## CoNiAgAl₃ [I4/mmm]
PBEsol+SOC results
remark: doubtful: it includes the strain energy of another functional's geometry
Co₂AgAl₃–Ni₂AgAl₃ mixing energy (P4/mmm endmembers as reference): 14.17 meV per atom